DFT results

At the DFT (r2SCAN) level, Ga₂Hg₃S₆ (P2₁, No. 4) shows a calculated least direct gap of 1.29 eV.

At the DFT (r2SCAN) level, BaSnN2 (P4/nmm) shows a calculated least direct gap of 0.42 eV.

At the hybrid DFT (HSE06) level, BeCdS₂ (Pna2₁, No. 33) shows a calculated least direct gap of 3.63 eV.

According to hybrid DFT (HSE06), As₆Mg₇Sr₂ (P-31m, No. 162) has a calculated least direct gap of 1.42 eV.